Compound, System, Functional, Remark, Base-10 logarithm of the unimolecular rate constant from the adsorbed state in s⁻¹ at 250 °C
amorphous HfO2 with 6.7 OH per nm², "reaction HfCp(OMe)3 → Hf(C5H5)(OMe)2* + OMe* (HfCp(OMe)3 = (cyclopentadienyl)trimethoxohafnium), 1.19 nm² cell, gas at 10 Pa", transition-state theory on ωB97M-V//r2SCAN+rVV10, r2SCAN+rVV10 missed its lab check on sticking probabilities; a lower path may exist; one patch of a glass that a learned potential made; with estimated vibrations, 0.8
OH-terminated amorphous SiO₂ (4.1 OH nm⁻²), "reaction O-H* + HfCp2Cl2 → O-Hf(C5H5)Cl2* + CpH (HfCp2Cl2 = dichlorobis(cyclopentadienyl)hafnium) at a full inhibitor layer of (dimethylamino)trimethylsilane (bound by SiMe3(NMe2) + H* → SiC3H9* + C2H7N; 2.8 per nm²), less one molecule per cell,, cell footprint 1.45 nm², gas pressure set to 10 Pa", transition-state theory on HSE06-D3(BJ)//r2SCAN+rVV10, not checked against measurements; one patch of a glass that a learned potential made; the slab has a lower form; with estimated vibrations, -9.4
Ru(0001) (clean surface), "reaction Ru(acac)2(CO)2 → Ru(acac)2(CO)* + CO* (Ru(acac)2(CO)2 = bis(acetylacetonato)dicarbonylruthenium), cell footprint 1.57 nm², gas pressure set to 10 Pa", transition-state theory on optB88-vdW//r2SCAN+rVV10, r2SCAN+rVV10 missed its lab check on sticking probabilities; the adsorbed molecule has a nearly broken bond, 8.7
a-Si₃N₄ slab terminated by NH₂ (4.3 nm⁻²) and NH (4.3 nm⁻²), "reaction Mo(CO)6 → MoC6O6(NH2)* (in which the surface's Si-N bond parts, with what it took from the surface in brackets) at a full inhibitor layer of benzotriazole (bound by benzotriazole + NH2* → C6H4N3* + NH3; 3.4 per nm²), less one molecule per cell,, cell footprint 1.16 nm², gas pressure set to 10 Pa", transition-state theory on HSE06-D3(BJ)//r2SCAN+rVV10, "not checked against measurements; from a constrained structure, not a true saddle; its edge-sharing tetrahedra may be unusually reactive; one patch of a glass that a learned potential made; the slab has a lower form; with estimated vibrations", -23.8
OH-terminated amorphous Al₂O₃ (7.2 OH nm⁻²), "reaction HfCl4 → HfCl3* + Cl*, cell footprint 1.11 nm², gas pressure set to 10 Pa", transition-state theory on rev-vdW-DF2//r2SCAN+rVV10, this method missed its lab check on sticking probabilities; includes a surface proton's move; one patch of a glass that a learned potential made; other bonds change too; the slab has a lower form, 11.6